DFT results

Lu$_{2}$ScAlO$_{6}$ in I4/m, under 16 GPa pressure | DFT (PBEsol) (remark: doubtful) | direction-averaged hole mass m$_{h}$ (harmonic mean): 1.273 m_e
ordered W$_{0.75}$Mo$_{0.25}$SSe in Cm | PBE+D3(BJ) | direction-averaged hole mass m$_{h}$ (harmonic mean): 0.780 m_e
Sc$_{4}$Al$_{3}$N$_{7}$ in Immm, (001)-plane biaxial strain: +2.4%, cell clamped out of plane | DFT (PBEsol) | direction-averaged hole mass m$_{h}$ (harmonic mean): 0.454 m_e | E$_{strained}$ − E$_{unstrained}$: 18.95 meV/atom | mean in-plane stress σ$_{∥}$ (positive = tensile): 12.25 GPa
SiO2 in P6422, -2.4% biaxial strain in the (0001) plane, other dimensions held | DFT (PBEsol) (remark: doubtful) | direction-averaged hole mass m$_{h}$ (harmonic mean): 2.247 m_e
As$_{2}$Te$_{3}$ in C2/m | r²SCAN+rVV10 (remark: doubtful) | direction-averaged hole mass m$_{h}$ (harmonic mean): 0.176 m_e; vs lab value: hole mass 0.5 m_e
GeO$_{2}$ in Pccn, +3% isotropic strain within the (001) plane | DFT (PBEsol) (remark: doubtful) | direction-averaged hole mass m$_{h}$ (harmonic mean): 2.498 m_e
In$_{2}$Ga$_{4}$P$_{5}$As in Cm | PBE+D3(BJ) | direction-averaged hole mass m$_{h}$ (harmonic mean): 0.213 m_e
α-Si3N4 in P31c, +1.5% uniaxial strain along [1-100] | DFT (PBEsol) (remark: doubtful) | direction-averaged hole mass m$_{h}$ (harmonic mean): 1.341 m_e